Simulation summary

1. AuCa2 (space group Cmce, #64), uniaxial strain ∥ [100]: +1%: PET-OMat-S (machine-learned potential) lowest optical phonon at the zone centre (negative if imaginary) 15.94 cm⁻¹
2. CsPSSe2 (space group Immm): GGA-PBEsol lowest optical phonon at the zone centre (negative if imaginary) 27.43 cm⁻¹
3. AsCsNa2 (space group Fm-3m, #225): PET-OMat-S (machine-learned potential) elastic constant C11 35.53 GPa, elastic constant C12 9.42 GPa, elastic constant C44 -1.95 GPa
4. S4Se6Sn4Ti (space group P3m1, #156), +2.25% (0001) biaxial strain: rVV10 energy relative to the unstrained cell 8.577 meV/atom, mean in-plane stress, positive in tension 2.362 GPa